r2SCAN on r2SCAN+rVV10 geometries gives a Ga atom (bonded to 3 C, and to O of the surface) of intact adsorbed GaMe3 on amorphous InGaZnO4 with 6.9 OH groups/nm² (θ = 0.86 nm⁻²) (remark: one small patch, and a learned potential made the glass; the surface is metastable, as it has a lower form; at best metastable, as a reacted form is lower) a ground-state Bader charge of Ga of 1.36 e, a Bader charge on Ga in the core-hole state, including the charge of the hole of 1.65 e and a ΔN_Bader of the adsorbate (core-hole state minus ground state, overestimates charge transfer) of 0.14.